Computed values

asymmetric Σ3 [11̄0] tilt grain boundary with (221̄)/(001) boundary planes in fcc Al; r2SCAN meta-GGA; minimum Al-Al internuclear distance 2.71 Å
Σ5 (310)[001] symmetric tilt grain boundary in L12 Al3Sc; r2SCAN meta-GGA; minimum Al-Al internuclear distance 2.54 Å; minimum Al-Sc internuclear distance 2.85 Å; minimum Sc-Sc internuclear distance 3.39 Å
the Σ17 (530)[001] symmetric tilt grain boundary in CsCl-type RhAl; r2SCAN meta-GGA; minimum Al-Al internuclear distance 2.67 Å; minimum Al-Rh internuclear distance 2.44 Å; minimum Rh-Rh internuclear distance 2.67 Å
the Σ3 (441)/(225)[1-10] asymmetric tilt grain boundary in CsCl-type IrAl; r2SCAN meta-GGA; minimum Al-Al internuclear distance 2.38 Å; minimum Al-Ir internuclear distance 2.39 Å; minimum Ir-Ir internuclear distance 2.83 Å
the Σ3 (112)[1-10] symmetric tilt grain boundary in CsCl-type RuAl; r2SCAN meta-GGA; minimum Al-Al internuclear distance 2.72 Å; minimum Al-Ru internuclear distance 2.53 Å; minimum Ru-Ru internuclear distance 2.51 Å
the Σ3 (44-5)/(-2-27)[1-10] asymmetric tilt grain boundary in CsCl-type NiAl; r2SCAN meta-GGA; minimum Al-Al internuclear distance 2.60 Å; minimum Al-Ni internuclear distance 2.33 Å; minimum Ni-Ni internuclear distance 2.42 Å